Simulation summary

As4Be2PbSn (No. 82), at 2 GPa by rVV10 (remark: doubtful: the gap is so narrow that the bands may be crossed or inverted) -> theoretical bandgap energy 0.1 eV
Hf2NbTl (Cmcm) by PET-OMat-S (machine-learned potential) -> B_0 111 GPa
CrF5Mg (No. 15), spins up-up-down-down by HSE06 hybrid DFT -> magnetic moment per atom 0.0 μB/atom
CaF6Pb (No. 148) by r2SCAN meta-GGA -> mass per unit volume 6.001 g/cm^3, mean NN distance 2.149 Å, lattice constant a 6.939 Å, c 7.193 Å, mean bond length between the Ca site and its 12 nearest neighbours 2.639 Å
Cu2HfTe3 (No. 44) by r2SCAN meta-GGA -> mass per unit volume 6.674 g/cm^3, mean NN distance 2.613 Å, lattice constant a 4.357 Å, b-axis lattice constant 12.78 Å, c 6.151 Å, mean bond length between the Hf site and its 4 nearest neighbours 2.752 Å
AgBaGaPd (No. 160) by optPBE-vdW -> DOS near E_F (about ±0.2 eV) 0.568 states/eV per atom, average band velocity magnitude at E_F 5.294 10⁵ m/s
GaIn2STe2 (No. 99), at 3 GPa by rev-vdW-DF2 -> reflectivity at 589 nm 40.65 %, refractive index at 589 nm 3.301, extinction coefficient k at 589 nm 1.936, refractive index at 193 nm 0.897, extinction coefficient k at 193 nm 2.127
ordered Sn0.1Ge0.3Si0.6 (No. 44), +1.5% shear strain between [001] and [010] by HSE06 hybrid DFT -> theoretical smallest valence-to-conduction band gap at the same k-point 0.706 eV, ΔE vs. the undeformed cell 1.063 meV atom⁻¹, shear stress 1.046 GPa
cubic Laves phase Ir2La by PBEsol+D3(BJ) -> VRH Poisson's ratio 0.328, longitudinal sound speed in the polycrystalline material 4.462 km s⁻¹, polycrystalline shear wave velocity 2.258 km s⁻¹, Θ_D (elastic) 287.5 K
Hf2VWC4 (C2/m) by SevenNet-0 (machine-learned potential) -> wavenumber of the lowest-lying optical phonon at the Brillouin zone centre (negative if imaginary) 65.63 cm⁻¹
BCuSSe (No. 81) by SCAN -> theoretical smallest valence-to-conduction band gap at the same k-point 1.838 eV
AgCu2MnSe4 (No. 40) by HSE06 hybrid DFT -> largest single-site spin moment (m_max) 4.117 μB